First-principles data

Within DFT (PBEsol), a 2D sheet of antimony trisulfide (Sb₂S₃) is found to have an electron affinity of 5.16 eV.
Within RPBE, HfTi₅N₆ in C2/m, monoclinic is found to have a density of states within about 0.4 eV of the Fermi level of 0.440 states/eV per atom.
ThAu in Cmcm, orthorhombic (biaxially strained by -1.5% in the (001) plane) was studied in r2SCAN meta-GGA, where its lattice constant a equals 3.793 Å, its lattice constant b equals 11.63 Å, its lattice constant c equals 4.671 Å, its density equals 13.82 g/cm³, its mean distance to the nearest neighbour equals 3.032 Å and its shortest distance from Au to its first shell of neighbours equals 2.945 Å.
Within MACE-MPA-0 (machine-learned potential), cubic strontium hafnate (pressure: 4.5 GPa) is found to have a volume of 13.8 Å³ per atom.
Hf₃TiN₄ in P2₁/m, monoclinic was studied in r2SCAN meta-GGA, where its volume equals 11.1 Å³ per atom.
HfSi₅N₈ in I4̄, tetragonal was studied in PET-OMat-S (machine-learned potential), where its lowest optical phonon at the zone centre (negative if imaginary) equals 86.31 cm⁻¹.
Within PET-OMAD-S (machine-learned potential), SrCa₂F₆ in I4/mmm, tetragonal (+3% uniaxial deformation along [100]) is found to have an energy relative to the unstrained cell of 3.618 meV/atom and a uniaxial stress, positive in tension of 2.681 GPa.
rhombohedral barium titanate (-0.5% uniaxial deformation along [0001]) was studied in GW (G₀W₀@PBE), where its theoretical band gap equals 4.24 eV. Measurements on BaTiO3 (P4mm) find a band gap of 3.3 eV (n-type).
Within DFT-LDA, H₂CdO₂ in P3̄m1, trigonal (-1.5% uniaxial deformation along [0001]) is found to have a mean electronic relative permittivity of 3.742, a long-wavelength refractive index (mean over directions) of 1.934, a birefringence (extraordinary less ordinary index) of -0.233 and a lowest optical phonon at the zone centre (negative if imaginary) of 257.8 cm⁻¹. In the lab, unstrained H2CdO2 (P-3m1) shows a refractive index of 1.7 (at 589 nm, along c).
AlPb₂TaO₆ in Pmm2, orthorhombic was studied in DFT (PBE), where its hole mass (harmonic mean over directions) equals 0.472 m_e.
Ba₂ZrPbO₆ in P4/mmm, tetragonal was studied in WC (remark: without LO-TO splitting), where its highest zone-center phonon equals 734 cm⁻¹.
Ge₃Si₃N₈ in Cc, monoclinic (biaxially strained by +2.4% in the (001) plane) was studied in DFT-LDA, where its theoretical band gap equals 2.66 eV.
Within PBE+D3(BJ), eta2-AlCu (relaxed from C2/m) (remark: doubtful: it includes the strain energy of another functional's geometry) is found to have a formation energy of -0.19 eV per atom. In experiments on it, the formation enthalpy is -0.212 eV/atom (298 K).
Within vdW-DF-cx, InAlS₃ in Cm, monoclinic is found to have a theoretical smallest direct gap of 1.850 eV.
Hf2N2S in P-3m1 was studied in TPSS, where its hole mass (harmonic mean over directions) equals 0.409 m_e.
Within PET-MAD-S 1.6+D3(BJ) (machine-learned potential), BiSb₃SeTe₅ in R3m, rhombohedral (-1.5% uniaxial deformation along [001]) is found to have a volume of 32.1 Å³ per atom.
perovskite magnesium metagermanate in Pnma, orthorhombic (+1% biaxial (001) strain at constant perpendicular cell length) was studied in DFT (PBEsol), where its energy relative to the unstrained cell equals 2.490 meV/atom and its mean in-plane stress, positive in tension equals 4.737 GPa.
Within MACE-MPA-0 (machine-learned potential), KBiHf₂O₆ in P4/mmm, tetragonal (remark: without LO-TO splitting) is found to have a highest zone-center phonon of 772 cm⁻¹.
gamma-stannous fluoride in P4₁2₁2, tetragonal was studied in PBE0@PBE, where its theoretical band gap equals 4.79 eV.
MnCo₃ in C2/m, monoclinic was studied in MEAM (force field), where its bulk modulus equals 187 GPa.
Ti₄SiPd in P6̄m2, hexagonal was studied in PET-OMat-S (machine-learned potential) (remark: without LO-TO splitting), where its highest zone-center phonon equals 341 cm⁻¹.
Within DFT (PBEsol), zinc-blende InP in F-43m is found to have a density of 4.767 g/cm³, a mean distance to the nearest neighbour of 2.545 Å, a lattice constant a of 5.878 Å and a mean distance from the In site to its 4 nearest neighbours of 2.545 Å. When it is measured, the density is 4.81 g/cm³ (cubic, 300 K) and a = 5.868 Å (zincblende, 77 K).
Al₃AsSb₂ in P3m1, trigonal (biaxially strained by -3% in the (112̄0) plane) was studied in PET-MAD-S 1.6+D3(BJ) (machine-learned potential) (remark: without LO-TO splitting), where its highest zone-center phonon equals 382 cm⁻¹.
LiBiZr2O6 in P4/mmm was studied in MACE-MPA-0+D3(BJ) (machine-learned potential) (remark: without LO-TO splitting), where its highest zone-center phonon equals 791 cm⁻¹.